Calculated properties

compound  space group  case  method  remark  surface energy [J/m2]
ScZrRuCo  F-43m  (110) surface, 6.7 Å film  HSE06  doubtful: it includes the strain energy of another functional's geometry  2.30
linzhiite (iron disilicide)  -  (001) surface, film thickness 20.4 Å  HSE06  doubtful: it includes the strain energy of another functional's geometry  2.36
(100) TiSiNbGe3 surface  No. 5  film thickness 4.3 Å  r²SCAN+SOC  doubtful: it includes the strain energy of another functional's geometry  1.22
Sc4Te4Se  C2/m  (110) surface, 7.5 Å film  HISS  doubtful: it includes the strain energy of another functional's geometry  0.96
(100) Y4NbN5 surface  No. 79  film thickness 11.2 Å  HSE06  doubtful: it includes the strain energy of another functional's geometry  1.58
NbW4Mo5  P4/mmm  (110) surface, 8.9 Å film  AM05  doubtful: it includes the strain energy of another functional's geometry  3.39
(100) CoPt3 surface  No. 139  film thickness 7.6 Å  WC  doubtful: it includes the strain energy of another functional's geometry  2.60
(110) CsBr2 surface  No. 139  film thickness 6.9 Å  MS1  doubtful: it includes the strain energy of another functional's geometry  0.07
(10-10) Ru4Pt surface  No. 194  film thickness 4.7 Å  r²SCAN+rVV10+SOC  doubtful: it includes the strain energy of another functional's geometry  3.01
(100) Cs2SrSn2S4 surface  No. 12  film thickness 7.9 Å  PET-OMat-S (machine-learned potential)  -  0.11
(100) Ta5Cr surface  No. 65  film thickness 9.2 Å  r²SCAN+rVV10  -  2.83
(110) Ti5Pd surface  No. 123  film thickness 8.2 Å  r2SCAN  -  1.82
(100) Pb3CdS4 surface  No. 44  film thickness 8.1 Å  r2SCAN  -  0.26
(100) RbNa4I5 surface  No. 12  film thickness 13.4 Å  LDA  doubtful: it includes the strain energy of another functional's geometry  0.29
(10-10) Y4Zn3Sn surface  No. 166  film thickness 5.8 Å  HSEsol  doubtful: it includes the strain energy of another functional's geometry  1.30
PtNi2Cu5  I4/mmm  (100) surface, 9.0 Å film  PBEsol  -  2.13
(11-20) TiNb3C3 surface  No. 160  film thickness 6.2 Å  r2SCAN  -  3.22
LaNiAu2  Cmcm  (010) surface, 14.6 Å film  r²SCAN+rVV10  -  1.35
(11-20) Y2BiTe surface  No. 166  film thickness 6.6 Å  r²SCAN+D3(BJ)-ATM+SOC  doubtful: it includes the strain energy of another functional's geometry  1.02
(101) AgCu9 surface  No. 83  film thickness 12.2 Å  SOGGA  doubtful: it includes the strain energy of another functional's geometry  1.95
(110) Ir3Ni surface  No. 123  film thickness 7.6 Å  WC  doubtful: it includes the strain energy of another functional's geometry  3.17
(100) zirconium titanate surface  No. 113  film thickness 7.1 Å  rigid-ion Morse (force field)  -  2.12
(100) Rh3Sn4 surface  No. 12  film thickness 18.8 Å  r²SCAN+rVV10  doubtful: it includes the strain energy of another functional's geometry  1.79
(100) YOs2Si2 surface  No. 139  film thickness 4.1 Å  LDA  doubtful: it includes the strain energy of another functional's geometry  2.60
(010) Zn5SSe2Te2 surface  No. 8  film thickness 4.1 Å  r²SCAN+D3(BJ)-ATM+SOC  doubtful: it includes the strain energy of another functional's geometry  0.38
(100) indium(III) antimonide surface  No. 136  film thickness 11.9 Å  PET-OMAD-S (machine-learned potential)  -  0.26
(001) Ti2Cr2C3 surface  No. 12  film thickness 14.4 Å  SevenNet-0 (machine-learned potential)  -  1.72
(001) cobalt phosphoselenide surface  No. 198  film thickness 11.0 Å  LDA  doubtful: it includes the strain energy of another functional's geometry  1.36
LiAg3Cl4  I-42m  (100) surface, 11.6 Å film  PBEsol  -  0.23
(100) Ni5Ge surface  No. 65  film thickness 3.5 Å  PBEsol  -  2.32
(010) MgCdSe2 surface  No. 8  film thickness 8.5 Å  r2SCAN  -  0.44
(001) TaV2Ge6 surface  No. 21  film thickness 6.6 Å  MACE-MPA-0 (machine-learned potential)  -  1.16